According to EAM (force field), the (100) surface of intermetallic CoNiCu (I4mm) (d_slab = 6.2 Å) has a surface energy per unit area of 2.00 J/m2.

At the r2SCAN meta-GGA level, a (001) film of Sr2VO4 (about 13 Å thick, with Ca for the outermost Sr) shows an E_vac − EF of 2.77 eV.

According to DFT-LDA, B2 RuSi (remark: doubtful) has an electronic DOS in a window of about ±0.2 eV centered on the Fermi energy of 0.140 states/eV per atom.

At the HSE06@PBE level, C (R-3) shows a theoretical lowest direct bandgap of 6.015 eV. As measured, C (diamond, Fd-3m) has a smallest direct gap of 7.3 eV (Γ25'v to Γ15c).

According to GGA-PBEsol, a neutral O interstitial in Rh (Fm-3m) (27-atom cell) has an electronic DOS in a window of about ±0.4 eV centered on the Fermi energy of 1.405 states/eV per atom.

According to PET-OMat-S (machine-learned potential), the platinum palladium silicide PtPdSi2 (P21/m) has a Hill shear modulus of 64.72 GPa and a polycrystalline Young's modulus (Hill) of 170.7 GPa.

According to GGA-PBEsol, the (100) surface of GaPO4 (I-4) (d_slab = 9.9 Å) has a VBM depth below vacuum of 8.52 eV.

According to r2SCAN+rVV10, the (100) surface of zirconium ruthenium nickel silicide ZrRuNiSi2 (I-4m2) (d_slab = 5.8 Å) has an electronic DOS in a window of about ±0.2 eV centered on the Fermi energy of 0.727 states/eV per atom.

At the HSE06 hybrid DFT level, the sodium lithium manganese chloride NaLi5MnCl8 (Immm) shows a maximum local spin moment of 4.492 Bohr magnetons.

According to GGA-PBE, the (11-20) surface of ScInAlN3 (P3m1) (9.4 Å film) has a surface energy per unit area of 1.83 J/m2.

According to r2SCAN meta-GGA, the strontium magnesium rhenium oxide Sr2MgReO6 (Fm-3m) (remark: doubtful) has an electronic DOS in a window of about ±0.4 eV centered on the Fermi energy of 0.276 states/eV per atom and a spin polarization around the Fermi energy of 89.46 %.

At the BLYP level, the (100) surface of yttrium titanium silicide YTiSi (P4/nmm) (d_slab = 6.1 Å) (remark: doubtful: it includes the strain energy of another functional's geometry) shows a surface energy per unit area of 1.38 J/m2.

At the HSE06@PBE level, the (010) surface of CdSbS2Br (C2/m) (7.8 Å film) shows a VBM depth below vacuum of 6.60 eV.

According to PET-OMAD-S (machine-learned potential), the scandium tantalum lead germanide ScTaPb3Ge (C2) has a volume per atom of 22.1 Å³/atom.

According to GGA-PBEsol, the (100) surface of intermetallic Fe2Ni (C2/m) (d_slab = 12.3 Å) has an E_vac − EF of 5.02 eV.

At the rSCAN level, the cobalt iridium silicide CoIrSi2 (Pmn21) (remark: doubtful: it includes the strain energy of another functional's geometry) shows an E_form of -0.53 eV per atom.